θ-Al$_{2}$O$_{3}$ in C2/m, oxygen divacancy (V$_{\mathrm{O}}$–V$_{\mathrm{O}}$), charge +1, spin 1/2, on the O site with 3 Al at a mean 1.83 Å and the O site with 3 Al at a mean 1.79 Å, about C1 symmetry, nucleus: O with 3 Al at 1.76 to 1.88 Å, 1.78 Å from the atom with the most spin by DD-PBE0 on HSE06 geometries (remark: this charge is never the stable one) -> isotropic part of the ¹⁷O hyperfine tensor -12.9 MHz, anisotropic part b of the ¹⁷O hyperfine interaction (A∥ = a$_{iso}$ + 2b) -4.21 MHz, ¹⁷O quadrupolar coupling constant C$_{Q}$ 4.18 MHz, atomic spin population (Voronoi partitioning) 0.028 electrons
monoclinic ZrO$_{2}$, N dopant on an O site paired with a Hf dopant on a Zr site (N$_{\mathrm{O}}$–Hf$_{\mathrm{Zr}}$), charge 0, spin 1/2, on the O site with 3 Zr at a mean 2.09 Å, about C1 symmetry, nucleus: O with 1 Hf at 2.04 Å and 2 Zr at 2.08 to 2.16 Å, 2.82 Å from the atom with the most spin by DD-PBE0 on HSE06 geometries (remark: this charge is never the stable one) -> isotropic part of the ¹⁷O hyperfine tensor -8.35 MHz, anisotropic part b of the ¹⁷O hyperfine interaction (A∥ = a$_{iso}$ + 2b) -5.17 MHz, ¹⁷O quadrupolar coupling constant C$_{Q}$ -0.76 MHz, atomic spin population (Voronoi partitioning) 0.031 electrons